First-principles data

3C-SiC in #216, V_Si-C_Si pair, charge-state-specific ground-state geometry by HSE06 (remark: the spin is unsure; not checked against measurements) => relaxation volume (charge state -1, electron reservoir at the VBM) -7.6 Å^3, relaxation volume (charge state -1, electron reservoir at the CBM) -7.2 Å^3, (dE_f/dε_∥)_min over orientations, (001) biaxial strain, tension positive, q = -1, E_F = E_VBM 92 meV/%, maximum dE_f/dε over defect orientations for biaxial tensile strain in the (001) plane, q = -1, E_F at the VBM 172 meV/%, rate of change of the formation energy with uniaxial-stress tensile strain along [110], q = -1, Fermi energy at the valence band edge, lowest value over orientations 21 meV/%, max. dE_f/dε over orientations (uniaxial stress ∥ [110], tensile ε > 0, q = -1, E_F = E_VBM) 103 meV/%
amorphous In-Ga-O with In:Ga = 1:2, O atom (neighbours Ga at 1.88 Å (which has 4 O), Ga at 1.94 Å (4 O), In at 2.23 Å (6 O), In at 2.31 Å (6 O)), defect-free quenched configuration #3 by r2SCAN (remark: not checked against measurements; a learned potential made the glass) => ΔE_B(O 1s, initial state) with respect to the pristine-film O average 0.70 eV
H_O (one H on an O site) in amorphous In-W-Zn oxide with In:W:Zn = 3:1:2, +1 charge state, H–In and H–Zn bond lengths 1.81 and 1.82 Å, shortest H···O distance 2.64 Å by r2SCAN (remark: a learned potential made the glass; this method's wavenumbers just missed their lab check) => highest harmonic vibrational frequency of H 1558 cm-1, net Bader charge of H -0.43 e
loss of one H from BH2OC(CF3)(CHC(CF3)(O))* to form BHOC(CF3)(CHC(CF3)(O))* and H* on iridium (211) by harmonic transition-state theory on RPBE//rev-vdW-DF2 (remark: a bond is so stretched that an adsorbate may be little more than its pieces; a lower, chelated state may have been missed; the barrier may be far too high, as the path may not begin at the reactant's lowest pose) => base-10 logarithm of the forward reaction rate constant in s⁻¹ at 200 °C 3.7, base-10 logarithm of the forward reaction rate constant in s⁻¹ at 300 °C 5.2, base-10 logarithm of the forward reaction rate constant in s⁻¹ at 400 °C 6.3
Al(CH3CH(CH2)CH3)2I → Al(CH3CH(CH2)CH3)2 + I (all species adsorbed, Al3Ti(110), Al termination) by RPBE//rev-vdW-DF2 (remark: no saddle, as the path falls straight to the products; further bonds break past the saddle) => ΔE_max of the proposed path vs. adsorbed reactant 0.07 eV, top of the proposed energy profile, with the gas-phase reactant as the zero of energy 0.03 eV
α-Al2O3(0001) (hydroxylated, bridging OH: 15.3 nm⁻²), band of the bend of OH bonded to two Al and Ru (the 2nd highest in wavenumber of 3 such; one mode per cell) at the reacting site after the step O-H* + Ru(EtCp)2 → O-Ru(EtCp)* + EtCpH, A_cell = 1.4 nm² by rev-vdW-DF2 (remark: such values missed their lab check in r2SCAN+rVV10; the product may have lower forms) => band position (harmonic approximation) 1028 cm-1
single Rh impurity in organosilicate low-k glass (SiCOH) with one methyl group for each three Si, defect charge +1, E_F at mid-gap, mean over cells (lowest-energy site in each) by DD-PBE0 on r2SCAN geometries (remark: not checked against measurements; the glass is a bond-switching model) => dissolution energy with respect to a free Rh atom -1.75 eV
InAs in #216, uniaxial strain ε_zz, z ⊥ (110), ε_xx = ε_yy = ε_xy = 0 by PBEsol (remark: not checked against measurements) => ideal strength under uniaxial strain (first maximum of the true stress) 11.1 GPa, engineering strain at the peak of the tensile stress–strain curve 24 %
the reaction AlCl3* → AlCl2* + Cl* on Al/Sc-terminated Al3Sc(111) precovered with 4.3 N(CH3)2 per nm², 1.16 nm² cell by harmonic transition-state theory on r2SCAN+rVV10//rev-vdW-DF2 (remark: the same calculation in rev-vdW-DF2 missed its lab check on clean surfaces' barriers; the saddle has no imaginary mode on a rigid slab; the surface itself rearranges; may be too fast, as any rise to the separated fragments isn't counted) => log10 of the reactive sticking coefficient at 300 °C, neglecting site blocking by the layer 0.0
a single Au adatom on Os(0001) by r2SCAN+rVV10 => d_min(adatom–Os) at the lowest-energy adsorption site 2.69 Å, adatom z coordinate at its ground-state site, with the clean surface's topmost atom at z = 0 2.17 Å, Bader charge in the most favourable adsorption site -0.19 e, absolute Hirshfeld spin moment of the adatom at its most stable site 0.00 μ_B, E_hcp − E_fcc -0.005 eV
aqueous cleavage of the Si-N bond of SiCl(OH)2-NHSiH3 (a cluster model of nitride with leftover Cl) by OH⁻ with N(CH3)4⁺, 3 extra explicit H2O, [preassociated etchant] = 1 M, associative mechanism by ωB97M-V/C-PCM//B3LYP-D4 (remark: this method missed its lab check; ωB97M-V's Si-N barriers are far below those from measured etch rates) => Gibbs energy of activation at 25 °C taken as the largest increase from the reactants or any preceding minimum 74.9 kJ mol⁻¹, lg(k/s⁻¹) per bond from Eyring theory at 25 °C and c(preassociated etchant) = 1 mol/L -0.3
amorphous 5:1:6 indium-gallium-zinc oxide, In atom (bonded to 3 O; to 4 O without the defect; 1.88 Å from the defect) at an O vacancy holding one H (charge -1; as H on metal; the missing O was bonded to 2 In and 2 Zn; nearest metals Zn at 1.8 Å, In at 1.9 Å, In at 1.9 Å, Zn at 2.5 Å and Zn at 3.1 Å) by LAK on r2SCAN geometries (remark: such values missed their lab check, which had only other elements; a learned potential made the glass; the structure isn't a minimum in HSE06; metals trap two of the electrons, and in HSE06 such forms are almost never as stable as charge +1; the sign means little, as η is near 1) => indium-115 quadrupolar coupling C_Q -70 MHz
hydrogen-terminated germanium (111) surface with a single hydrogen atom on every outermost germanium atom, ordered monolayer of the alkyne C12H5F17 (Ge-H* + R-C≡CH → Ge-CH=CHR*, R = 1H,1H,2H,2H-perfluorodecyl), molecules packed at 2.41 per nm², 1 to a cell by r2SCAN+rVV10 on rev-vdW-DF2 geometries (remark: not checked against measurements) => ΔE_rxn per molecule (vs uncoated surface + gas, negative if favourable) -2.65 eV
perovskite SrZrO3 with 1 N for O and 1 F for O in 8 formula units, lowest arrangement found, stress-free, space group P1 by PBEsol (remark: not checked against measurements) => lowest zone-centre optical mode frequency (40-atom cell, LO–TO splitting neglected) 64 cm-1, highest Γ-point optical phonon frequency (40-atom cell, without LO-TO splitting) 888 cm-1
o-HfO2 (Pca2_1) anion-doped with Se on 1.56% of the anion sublattice, fully relaxed Hf32O63Se supercell by r2SCAN (remark: not checked against measurements) => lattice constant a 5.269 Å, lattice parameter b 5.056 Å, unit-cell parameter c 5.073 Å
non-crystalline Ga2O3, reaction Ga-O + HCl → Ga-Cl + H-O of one molecule with one Ga-O bond, lowest among the bonds of this kind examined by PBE0-D3(BJ) on r2SCAN+rVV10 geometries (remark: the same calculation in r2SCAN+rVV10 missed its lab check on reaction energies; a learned potential made the glass; the search is unsure in glasses with a metal; the attacked bond doesn't fully break) => energy change on reaction, starting from the free gas and the gas-free glass (negative when favoured) -1.65 eV
Si vacancy near the interface of a pseudomorphic Ge layer grown on Si(001), 3.4 Å into the Si from interface 1, at a site bonded to 4 Si, Fermi level at the VBM of Ge, against Si by HSE06 (remark: one site in one model; not checked against measurements) => E_form(q = 0) 4.06 eV, E_form(q = -2) 3.72 eV
first transition state in the aqueous cleavage of the Si-O bond of Si(OH)3-OCH3 (a cluster model of deposited SiO2) by water (helped by H3PO4), 3 further explicit waters, etchant at 1 mol/L, associative path; at this point: Si-O forms and H transfer by B3LYP-D4/C-PCM => distance between the central Si and the leaving O 1.773 Å, magnitude of the imaginary wavenumber 412 cm-1, Si···O distance for the bond being formed 2.109 Å, ∠(incoming group···central atom–leaving group) 179 degrees
SiHCl2 adsorbed on Ni-terminated δ-Ni2Si(100) (axes b < a < c) precovered with 13.4 Si per nm², lateral cell area: 1.05 nm² by r2SCAN+rVV10//rev-vdW-DF2 (remark: the same calculation in rev-vdW-DF2 missed its lab check on clean surfaces; the surface itself rearranges) => E_f [HCl(g)/SiH4(g)/H2(g) reference] -2.99 eV, shift in adsorption energy vs. the clean surface (positive if weaker) 0.77 eV
NH2- and NH-covered beta-phase Si3N4(0001) (6.0 and 6.0 per nm², respectively), N atom (in a molecule with no bond to the surface; bonded to C and Ta) of intact adsorbed Ta(NtBu)(NEt2)3, 0.67 nm⁻² coverage by HSE06 ΔSCF on r2SCAN+rVV10 geometries (remark: its lab check passed, but had no case like this) => E_B(N 1s) (adsorbate-free surface E_vac = 0, calibrated to one experimental line) 400.92 eV, N 1s core-level shift with respect to the substrate line 0.49 eV
ordered Hf0.5Zr0.5O2 in #7, Mg_Hf-C_O pair, polar orthorhombic phase, Hf and Zr in alternate (001) planes, charge -1, spin 1/2, on the O site with 2 Hf and 1 Zr at a mean 2.11 Å, about C1 symmetry, nucleus: O with 2 Zr at 2.10 to 2.21 Å, 1 Mg at 2.17 Å and 1 Hf at 2.18 Å, 2.75 Å from the atom with the most spin by r2SCAN on HSE06 geometries (remark: in a test radical the isotropic part was over 25% off the all-electron value) => isotropic ¹⁷O hyperfine constant A_iso -23.2 MHz, anisotropic ¹⁷O hyperfine coupling constant b (A∥ = a + 2b) -6.19 MHz
V_O near the SiO2/polar-face 4H-SiC interface (model 3), 2.3 Å into amorphous SiO2 from interface 2 (C face, (000-1), of 4H-SiC), site bonded to 2 Si by HISS (remark: one site in one model; one charge is only metastable; the same calculation in HSE06 missed its lab check) => ε(+2/0) − E_VBM, 4H-SiC -0.07 eV, ε(+1/0) − E_VBM, 4H-SiC -0.39 eV
reaction Al(C2H5)3F* + ZrF3* → Al(C2H5)2F* + Zr(C2H5)F3* on Al-terminated D023-ZrAl3(110) by optB88-vdW//rev-vdW-DF2 (remark: the same calculation in rev-vdW-DF2 missed its lab check; the path's real top is probably higher; only an estimate, as no saddle converged) => reaction barrier referenced to the separately adsorbed reactants 0.14 eV
isolated slab with 6 metal-atom layers built from bulk ferroelectric Pca21 ZrO2 in the (010) orientation, polarization along c, 2×1 supercell of 54 Å², unpassivated, 1 Al on Zr sites plus 1 H_i, dopants in the first subsurface cation layer by LDA on r2SCAN+rVV10 geometries (remark: the same calculation in r2SCAN+rVV10 missed its lab check) => segregation energy E_seg relative to the slab centre (negative = favourable) -0.668 eV per Al
Ru(0001), with a quarter layer of O in hcp hollows (2×2), band of the Ti-Cl stretch of Cl bonded to Ti (one mode per cell) at the reacting site after the step TiCl4 → TiCl3* + Cl*, A_cell = 1.0 nm² by PBEsol (remark: not checked against measurements; the product may have lower forms) => surface-normal component of the infrared intensity per cell 39 km/mol
2H-MoS2, B_Mo center by DD-RSH-CAM (remark: this method missed its lab check) => transition level ε(-/2-) measured down from the CBM 0.36 eV
(101) face of α-cristobalite (SiO2) bearing 4.9 single silanols (≡Si–OH) per square nanometre, reaction O-H* + SnMe4 → O-SnMe3* + CH4 (first ligand exchange), lateral cell size 1.63 nm² by HSE06-D3(BJ)//r2SCAN+rVV10 => lowest unoccupied eigenvalue of the final-state slab (E_vac = 0, any gas-phase product removed) -1.08 eV
dissociation of adsorbed SiClOCH3 into adsorbed SiOCH3 and adsorbed Cl on the Si-terminated (021) surface of ZrSi2 (c < a < b setting) by optB88-vdW//rev-vdW-DF2 (remark: the same calculation in rev-vdW-DF2 missed its lab check) => activation energy (E_a) relative to the adsorbed reactant state 0.47 eV
H⁺ release from aqueous [Au(C2O4)(H2O)2]⁺ to form dissolved [Au(C2O4)(OH)(H2O)], ligand, in any protonation state: oxalate by ωB97M-V/SMD//B3LYP-D4 with 12 explicit outer waters (remark: this method missed its lab check; the method's mean absolute error on like measurements is 1.6 log units) => pK_a at 25 °C -2.5, standard Gibbs free energy of reaction at 25 °C -14.4 kJ mol⁻¹
amorphous 1:2:1 indium-gallium-zinc oxide, O atom (bonded to 1 Ga and 3 Zn; 3.76 Å from the defect) at interstitial H (charge -1; as H on metal; nearest metals Ga at 1.6 Å, Zn at 2.1 Å, In at 2.8 Å, Zn at 3.0 Å and Zn at 3.2 Å) by HSE06 on r2SCAN geometries (remark: such values missed their lab check; a learned potential made the glass; usually not the lowest form at this charge) => ¹⁷O quadrupolar coupling constant C_Q 2.25 MHz
otherwise clean GaP(110), reaction H2(g) + CH3* → H* + CH4(g) (exchange with a surface group; the molecule's H atom bonds to the surface group's C atom, and the rest of the molecule stays on the surface) at a surface Ga atom, adsorbate on an adjacent P: H, cell area: 1.25 nm² by transition-state theory on RPBE//r2SCAN+rVV10 (remark: not checked against measurements) => log10(r/s⁻¹) per free site from the gas at 1 Torr and 400 °C -8.2, log10(r/s⁻¹) per free site from the gas at 1 Torr and 550 °C -6.2, log10(r/s⁻¹) per free site from the gas at 1 Torr and 700 °C -4.7
ordered AlSb0.75As0.25 in #215, I_As center, ordered structure, atoms exchanged with the bulk elements by r2SCAN+rVV10 with HSE06 band edges (remark: not converged with the cell's size; not checked against measurements) => defect formation energy with E_F halfway between the VBM and CBM 1.74 eV, stable charge state q at midgap E_F 2 e